Ir2HfSi2 (I4/mmm); GGA-PBEsol; bulk modulus: 233 GPa
MgSiO3 (R32); PET-OMat-S (machine-learned potential); bulk modulus: 202 GPa [observed: MgSiO3 (perovskite, Pnma): bulk modulus 253 GPa (298 K, adiabatic)]
In5AuY (P4/mmm); PET-OMAD-S (machine-learned potential); bulk modulus: 63 GPa
AgRuO3 (Pmmm); MACE-MPA-0 (machine-learned potential); bulk modulus: 114 GPa
WP4 (C2/c); GGA-PBEsol; bulk modulus: 154 GPa
Cu3Zr2Si (R-3m); GGA-PBEsol; bulk modulus: 152 GPa
HfTa3C4 (Cmmm); HISS; bulk modulus: 342 GPa
InAg2Ta (P4mm); GGA-PBEsol; bulk modulus: 133 GPa
ZnLa2Ca (P4/mmm); PET-OMat-S (machine-learned potential); bulk modulus: 26 GPa
InAu4Y (Cmmm); PET-OMat-S (machine-learned potential); bulk modulus: 98 GPa
Be2Si2BiSb3 (C2); PET-OMAD-S (machine-learned potential); bulk modulus: 55 GPa
Sr2MnPbTe4 (P2/m); PET-OMat-S (machine-learned potential); bulk modulus: 37 GPa
Sr2BN2H (R-3m); GGA-PBEsol; bulk modulus: 41 GPa
ZnBa2Si (Amm2); GGA-PBEsol; bulk modulus: 24 GPa
Sn4PdPt (P4/mmm); HSE; bulk modulus: 94 GPa
FeMn2CrTa2 (C2/m); PET-OMat-S (machine-learned potential); bulk modulus: 206 GPa